DFT results

r2SCAN+rVV10 predicts that a (110) film of MnPtSb (about 11 Å thick, with Re for the outermost Mn) has a work function Φ of 4.9 eV. DFT (PBEsol) predicts that Li2CuVS4 (P-42m) has a computed largest spacing between adjacent energy levels near the Fermi level of 1.231 eV and a computed E_LUMO − E_HOMO of 1.231 eV.